Simulation summary

Calculations on the point defect Ti_Ta in rhombohedral C2 Ta1 V1 (#166) (1 out of 7) with PBE yield a unit cell dimension a of 3.067 Å, a c of 14.88 Å, an avg. dopant–NN distance (6 neighbors) of 2.177 Å and a ΔV/V (per-atom volumes) of -0.821 %.